Compound  Symmetry  System  Functional  Remark  Voronoi spin population of the atom [electrons]
HfZrO4  No. 7  Ta_Hf-Si_Hf, polar orthorhombic phase, Hf and Zr in alternate (001) planes, charge 0, spin 1/2, about C1 symmetry, nucleus: Hf with 7 O at 2.03 to 2.29 Å, 3.74 Å from the atom with the most spin  DD-PBE0 on HSE06 geometries  this charge is never the stable one  0.006